According to PET-MAD corrected by r²SCAN, by classical dynamics, TlCu3Se2 (C2/m) (element: Cu, temperature: 600, vacancies: 0) (remark: the mean slope of a curved Arrhenius plot) has an activation energy for Cu diffusion in the perfect crystal from MD with a DFT-corrected potential of 0.49 eV.
According to PET-MAD corrected by r²SCAN, by classical dynamics, monoclinic Cu₂ZrGeS₄ (C2/m, monoclinic) (element: Cu, temperature: 600, vacancies: 0) has an activation energy for Cu diffusion in the perfect crystal from MD with a DFT-corrected potential of 0.40 eV.
According to PET-MAD corrected by r²SCAN, by classical dynamics, BiCuS2 (P3m1) (element: Cu, temperature: 600, vacancies: 0) has an activation energy for Cu diffusion in the perfect crystal from MD with a DFT-corrected potential of 0.41 eV.